Calculated properties

Q: What does WC give for Na2LiBN2 (I4/mmm) (remark: doubtful)?
A: The directional harmonic mean hole mass ⟨1/m_h*⟩⁻¹ is 2.667 m₀.

Q: What does HSE06 hybrid DFT give for InCuZr6 (Pm-3) (remark: without LO-TO splitting)?
A: The highest phonon wavenumber at q = 0 (without LO–TO splitting) is 252 1/cm.

Q: What does r2SCAN meta-GGA give for HgZn3Se2Te2 (P3m1) (+3% uniaxial strain along [11-20], other dimensions held)?
A: The strain energy E_s is 5.642 meV/atom and the applied uniaxial stress (σ > 0 for tension) is 2.157 GPa.

Task: estimate the HSE06 hybrid DFT result for W2HfTa3 (P4/mmm).
Answer: elastic modulus C33 287.1 GPa, elastic modulus C44 51.88 GPa, Voigt-Reuss-Hill Poisson ratio ν_VRH 0.366, aggregate compressional wave velocity V_P 4.076 km/s, v_t (polycrystal) 1.873 km/s and Debye temperature from elastic constants 240.1 K

Task: estimate the r2SCAN meta-GGA result for NbV5C2N4 (Amm2).
Answer: average volume per atom 9.7 Å3/atom

Task: estimate the PET-OMat-S (machine-learned potential) result for SnHgAgCuSe2Te2 (C2) (-0.8% biaxial strain in the (010) plane) (remark: without LO-TO splitting).
Answer: highest phonon wavenumber at q = 0 (without LO–TO splitting) 192 1/cm

Task: estimate the r2SCAN meta-GGA result for Rb2K2CsF5 (C2/m) (remark: doubtful).
Answer: directional harmonic mean hole mass ⟨1/m_h*⟩⁻¹ 4.684 m₀

Task: estimate the r²SCAN+SOC result for Zn5Ga (P-6m2).
Answer: mean density of states in a window of roughly ±0.2 eV centred on E_F 0.201 states/eV per atom